{"formula": "Sr3Ru2O7 (strontium ruthenium oxide)", "sg": "No. 139", "xc": "WC", "electronic density of states near the Fermi level (within about 0.4 eV) [states/eV per atom]": 0.429, "spin polarisation in the vicinity of the Fermi level [%]": -21.57, "largest local spin magnetic moment μ_spin [Bohr magnetons]": 1.183}
{"formula": "Pb3S2Se", "sg": "I4/mmm", "case": "+1.6% biaxial strain in the (001) plane", "xc": "DFT-PBE", "εzz (z normal to the (001) plane) [%]": -0.387}
{"formula": "Co2P (cobalt phosphide)", "sg": "No. 225", "case": "with the lattice vectors of Ir2P", "xc": "DFT-PBEsol", "elastic stiffness constant C44 [GPa]": 36.51, "largest local spin magnetic moment μ_spin [Bohr magnetons]": 0.000, "ν (Hill average)": 0.144, "vL (polycrystal) [km s⁻¹]": 4.637, "polycrystalline shear wave velocity [km s⁻¹]": 2.991, "Debye temperature from elastic wave velocities [K]": 403.9}
{"formula": "intermetallic Ta2RuCo", "sg": "No. 123", "xc": "optB86b-vdW", "remark": "not the ground state", "net magnetization [μB/atom]": 0.26}
{"formula": "BaSrTi2O6", "sg": "Fm-3m", "case": "+1.5% uniaxial strain along [111]", "xc": "DFT-PBEsol", "remark": "without LO-TO splitting", "highest optical phonon frequency at Γ [cm-1]": 778}
{"formula": "LiPF6", "sg": "No. 148", "xc": "DFT-PBE", "calculated smallest direct gap [eV]": 7.956}
{"formula": "Ga2PCl", "sg": "No. 166", "xc": "DFT-PBE", "electronic density of states near the Fermi level (within about 0.2 eV) [states/eV per atom]": 0.337, "Fermi-surface average of vF [10⁵ m/s]": 6.759}
{"formula": "HfTiO4", "sg": "Pmn21", "xc": "optB88-vdW", "remark": "doubtful", "CBM effective mass [mₑ]": 1.63}
{"formula": "PbGe", "sg": "F-43m", "case": "+2.25% biaxial strain in the (110) plane", "xc": "DFT-PBE", "mass density [g/cc]": 6.776, "mean NN distance [Å]": 2.802, "min. Pb–1NN distance [Å]": 2.802, "longest Pb–neighbour distance in the first coordination sphere [Å]": 2.827, "εzz (z normal to the (110) plane) [%]": -1.270}
{"formula": "Zr2NbRu3Si3 (zirconium niobium ruthenium silicide)", "sg": "No. 38", "case": "uniaxially strained by -1% along [010]", "xc": "DFT-PBEsol", "longest Zr–neighbour distance in the first coordination sphere [Å]": 3.034, "mean strain normal to the load axis [%]": 0.337}
{"formula": "Cd3MgZn2O6 (cadmium magnesium zinc oxide)", "sg": "No. 157", "case": "uniaxially strained by -0.5% along [11-20]", "xc": "MACE-MPA-0 (machine-learned potential)", "E_strained − E_unstrained [meV/atom]": 0.092, "uniaxial stress (tension positive) [GPa]": -0.407}
{"formula": "LaAgO2 (lanthanum silver oxide)", "sg": "No. 166", "case": "uniaxially strained by -2% along [0001]", "xc": "DFT (LDA)", "mean atomic volume [Å³/atom]": 18.6}
{"formula": "intermetallic CoPt2Ni", "sg": "No. 47", "xc": "SevenNet-l3i5 (machine-learned potential)", "formation energy [eV per atom]": -0.12}
{"formula": "cubic MgTi2O4", "case": "10 GPa", "xc": "DFT-r2SCAN", "mean atomic volume [Å³/atom]": 10.3}
{"formula": "W2MoSi6", "sg": "C2/m", "xc": "MACE-MPA-0 (machine-learned potential)", "incompressibility [GPa]": 289}
{"formula": "LaLuO3", "sg": "P3m1", "case": "+1.6% uniaxial strain along [0001]", "xc": "SevenNet-l3i5+D3(BJ) (machine-learned potential)", "mean atomic volume [Å³/atom]": 14.5}